Sc<sub>3</sub>AlO<sub>6</sub> (R3), constrained to the Ga<sub>3</sub>AlO<sub>6</sub> lattice by PBE => average nearest-neighbor distance ⟨d<sub>NN</sub>⟩ 1.902 angstrom, mean bond length between the Sc site and its 6 nearest neighbours 2.058 angstrom
MnCl<sub>2</sub> (C2/m), under +1.5% shear between [010] and [100] by rev-vdW-DF2 => average nearest-neighbor distance ⟨d<sub>NN</sub>⟩ 2.514 angstrom, shortest Cl–X distance (X in the first shell) 2.514 angstrom, longest Cl–neighbour distance in the first coordination sphere 2.530 angstrom
SnScSbTe4, sheet by LDA => average nearest-neighbor distance ⟨d<sub>NN</sub>⟩ 2.940 angstrom, vertical height h between the lowest and highest atoms 10.65 angstrom, a 4.195 angstrom, mean bond length between the Sc site and its 6 nearest neighbours 2.910 angstrom
HfTi<sub>2</sub>VO<sub>8</sub> (Pmmm), under +3.6% shear between [010] and [001] by PBE => average nearest-neighbor distance ⟨d<sub>NN</sub>⟩ 1.972 angstrom, shortest Ti–X distance (X in the first shell) 1.944 angstrom, longest Ti–neighbour distance in the first coordination sphere 2.053 angstrom
alpha-TeO<sub>2</sub> (P4<sub>1</sub>2<sub>1</sub>2) by PBEsol (remark: doubtful) => average nearest-neighbor distance ⟨d<sub>NN</sub>⟩ 1.918 angstrom, shortest O–X distance (X in the first shell) 1.918 angstrom
Hf<sub>3</sub>Ni<sub>2</sub>Si<sub>3</sub> (Cmcm), +3.6% equibiaxial strain in (100), other strain components zero by PBEsol => average nearest-neighbor distance ⟨d<sub>NN</sub>⟩ 2.485 angstrom, shortest Hf–X distance (X in the first shell) 2.742 angstrom, longest Hf–neighbour distance in the first coordination sphere 3.507 angstrom
tetragonal Mn2Sb (P4/nmm), -2.4% biaxial strain in the (001) plane, other dimensions held by PBE => average nearest-neighbor distance ⟨d<sub>NN</sub>⟩ 2.642 angstrom, shortest Sb–X distance (X in the first shell) 2.701 angstrom, longest Sb–neighbour distance in the first coordination sphere 2.749 angstrom
CO<sub>2</sub> (C2), -4.5% equibiaxial strain in (001), other strain components zero by PBEsol => average nearest-neighbor distance ⟨d<sub>NN</sub>⟩ 1.368 angstrom, shortest C–X distance (X in the first shell) 1.353 angstrom, longest C–neighbour distance in the first coordination sphere 1.411 angstrom